1. Hf₆In₂S (space group Fm-3m): DFT-LDA (remark: doubtful: it includes the strain energy of another functional's geometry) formation energy -0.49 eV/atom
2. WMo₂SSe₅ (space group Cm): rev-vdW-DF2 formation energy -0.70 eV/atom
3. NiCu₂Si (space group I-4m2): r²SCAN formation energy -0.18 eV/atom
4. Pb2Sn2Se2STe (space group Amm2): r2SCAN+rVV10 formation energy -0.52 eV/atom
5. V₄Cr (space group R-3m): SevenNet-0 (machine-learned potential) formation energy -0.07 eV/atom
6. CoMg₈ (space group P-62m): r2SCAN-L (remark: doubtful: it includes the strain energy of another functional's geometry) formation energy 0.08 eV/atom
7. AuSn₄Sb (space group C2/c): r2SCAN-L (remark: doubtful: it includes the strain energy of another functional's geometry) formation energy 0.08 eV/atom
8. Ni₃Pt₅Si₈Ge₈ (space group I4/mmm): SOGGA (remark: doubtful: it includes the strain energy of another functional's geometry) formation energy -0.42 eV/atom
9. bismuth trifluoride (space group Cmcm): optPBE-vdW (remark: doubtful: it includes the strain energy of another functional's geometry) formation energy -2.58 eV/atom [experiment: BiF3 (phase not stated): formation enthalpy -900 kJ/mol, or -2.33 eV/atom (298 K)]
10. In2BiSbO8 (space group Immm): r²SCAN formation energy -1.54 eV/atom
11. Ta₄CoNi (space group Cmme): MACE-MPA-0 (machine-learned potential) formation energy -0.24 eV/atom
12. Na3LiTi4Ir4Sn4 (space group P-43m): MACE-MPA-0 (machine-learned potential) formation energy -0.35 eV/atom
13. MgMo₂Si₂ (space group P4/mbm): HSE (remark: doubtful: it includes the strain energy of another functional's geometry) formation energy -0.38 eV/atom
14. In₄Sn₃O₁₂ (space group P1): r²SCAN formation energy -1.85 eV/atom
15. Mg5Ta4 (space group I4/mmm): AM05 (remark: doubtful: it includes the strain energy of another functional's geometry) formation energy 0.21 eV/atom
16. IrAl₃ (space group Cmcm): HSE (remark: doubtful: it includes the strain energy of another functional's geometry) formation energy -0.77 eV/atom